DFT results

## amorphous gallium zinc oxide with an atomic Ga:Zn ratio of 2:1, Zn atom (neighbours O at 1.89, 1.96, 1.98 and 2.05 Å; nearest metal Ga at 2.98 Å; 2.34 Å from the defect) at interstitial H (charge +1; as a hydroxyl; nearest metals Zn at 2.3 Å, Ga at 2.4 Å, Zn at 2.5 Å, Ga at 2.7 Å and Ga at 3.2 Å)
LAK on r²SCAN geometries results
remark: such values missed their lab check; a learned potential made the glass; includes a lasting rearrangement of the glass; the sign means little, as η is near 1
nuclear quadrupole coupling constant C_Q of ⁶⁷Zn: 23.9 MHz
quadrupolar asymmetry: 0.96

## ReCl₄ + SiCl₄ abstraction channel of the gas-phase ReCl₅ + SiCl₃ reaction
r²SCAN-D4//ωB97X-D3(BJ) results
remark: the same calculation in ωB97M-V missed its lab check on transition metals' reaction enthalpies; strong spin-orbit coupling is left out
enthalpy of reaction at 298 K: -164.1 kJ mol⁻¹